Simulation summary

- trigonal scandium indium aluminum nitride ScInAlN3 (space group P3m1): DFT-PBE average electron effective mass 0.48 m_e
- rhombohedral lithium silver tantalum oxide LiAgTa2O6 (space group R3): DFT-PBE average electron effective mass 0.93 m_e
- InGaAl2Se6 (space group Cm), +2.4% biaxial strain in the (001) plane: DFT (r2SCAN) average electron effective mass 0.27 m_e
- tetragonal ordered Ba0.5Sr0.5TiO3 (space group P4/mmm), +1% [001] uniaxial strain, lateral dimensions fixed: r2SCAN+D3(BJ) average electron effective mass 0.62 m_e
- monoclinic ordered Sc0.5Al0.5N (space group C2/m): vdW-DF-cx average electron effective mass 0.34 m_e
- tetragonal ordered Ge0.25Si0.75O2 (space group P-4), +3% [100] uniaxial strain, lateral dimensions fixed: DFT-PBEsol average electron effective mass 0.60 m_e
- trigonal ordered In0.5Ga0.5S0.375Se0.625 (space group P3m1), under +6.75% shear between [1-100] and [0001]: RPBE+D3 (remark: doubtful: the cell's symmetry or starting geometry may have kept it from a lower structure) average electron effective mass 0.14 m_e
- monoclinic Ge5Si9 (space group Cm), under +3.6% shear between [001] and [010]: DFT-PBE (remark: doubtful: the k-points may have missed a band edge, or a crossing of bands) average electron effective mass 0.34 m_e
- tetragonal gallium aluminum antimonide GaAl6Sb7 (space group I-4m2): DFT-PBEsol average electron effective mass 0.14 m_e
- GeSe2 (space group Fdd2): DFT (r2SCAN) average electron effective mass 0.32 m_e
- monoclinic GaAl5P5Sb (space group Cm): DFT (LDA) (remark: doubtful) average electron effective mass 0.34 m_e
- CaSnCdO3 (space group P4mm): DFT (r2SCAN) average electron effective mass 0.42 m_e
- indium(III) chloride, 2D form: DFT (LDA) average electron effective mass 0.71 m_e
- monoclinic titanium platinum sulfide TiPtS4 (space group P2/m), in the HfPtS4 lattice: PBE+D3(BJ) (remark: doubtful) average electron effective mass 1.38 m_e
- hexagonal tin magnesium sulfide SnMgS2 (space group P-6m2): rev-vdW-DF2 average electron effective mass 0.25 m_e
- orthorhombic ordered Sn0.5Si0.5O2 (space group Cmmm), under biaxial strain of +1.5% in the (010) plane, other dimensions fixed: r2SCAN+rVV10 average electron effective mass 0.27 m_e
- Ta2O5 (space group Pmmn), on the lattice of V2O5: LAK (remark: doubtful) average electron effective mass 1.25 m_e
- Mg3SeTe2 (space group Imm2): PBEsol+D3(BJ) average electron effective mass 0.17 m_e
- Ruddlesden-Popper Sr2SnO4 (space group I4/mmm), -0.8% biaxial strain in the (110) plane: DFT-PBEsol average electron effective mass 0.35 m_e
- rhombohedral BiInSe2Te (space group R3m): DFT (LDA) (remark: doubtful: the gap is so narrow that the bands may be inverted) average electron effective mass 0.18 m_e
- orthorhombic Si2GeO6 (space group C222), -1.6% equibiaxial strain in (001): DFT-PBEsol average electron effective mass 0.54 m_e
- monoclinic tantalum niobium oxide TaNbO5 (space group Pm), +2% [001] uniaxial strain, lateral dimensions fixed: DFT-PBEsol (remark: doubtful) average electron effective mass 0.70 m_e
- MgCo2O3 (space group P3m1): mBJ average electron effective mass 0.40 m_e
- trigonal Al3PAs2 (space group P3m1): DFT-PBEsol average electron effective mass 0.32 m_e